Computed values

Calculations on Ti₁₀GeSb₆ (P3̄1m) with DFT (r2SCAN) yield an ε_2^inter(3 eV) of 11 and an ε_2^inter(5 eV) of 12.